Calculated properties

Task: estimate the MACE-MPA-0 (machine-learned potential) result for BaZnS2O8 in No. 148 (remark: without LO-TO splitting).
Answer: highest phonon wavenumber at q = 0 (without LO–TO splitting) 1085 cm⁻¹

Q: What does r2SCAN meta-GGA give for nickel monoaluminide in No. 59 (remark: without LO-TO splitting)?
A: The highest phonon wavenumber at q = 0 (without LO–TO splitting) is 391 cm⁻¹.

Task: estimate the AM05 result for Ca3MgO in Pm-3m (remark: without LO-TO splitting).
Answer: highest phonon wavenumber at q = 0 (without LO–TO splitting) 258 cm⁻¹

Q: What does HISS give for RaPbSe2 in No. 166 (remark: without LO-TO splitting)?
A: The highest phonon wavenumber at q = 0 (without LO–TO splitting) is 144 cm⁻¹.

Q: What does HSE06 hybrid DFT give for CuAl2-type iron digermanide (P = 6 GPa) (remark: doubtful; without LO-TO splitting)?
A: The highest phonon wavenumber at q = 0 (without LO–TO splitting) is 321 cm⁻¹.

Q: What does r2SCAN meta-GGA give for HfTa2N in P4/nmm (at 6 GPa) (remark: without LO-TO splitting)?
A: The highest phonon wavenumber at q = 0 (without LO–TO splitting) is 576 cm⁻¹.

Task: estimate the HISS result for Mg4TeSe3 in No. 221 (remark: without LO-TO splitting).
Answer: highest phonon wavenumber at q = 0 (without LO–TO splitting) 272 cm⁻¹

Q: What does MACE-MPA-0 (machine-learned potential) give for Li3NbSe2Te2 in No. 35 (remark: without LO-TO splitting)?
A: The highest phonon wavenumber at q = 0 (without LO–TO splitting) is 391 cm⁻¹.